{"compound": "14.4 O per nm² adsorbed on fully H-capped Ge(111) (one H on every topmost Ge)", "system": "reaction O(g) → O(surface), lateral cell area of 1.25 nm²", "method": "RPBE//r²SCAN+rVV10", "remark": "r2SCAN+rVV10 missed its lab check on metals; a rebuilt layer, which a real surface needn't reach", "mean energy change of the reaction on going from zero to this coverage [eV]": -5.03}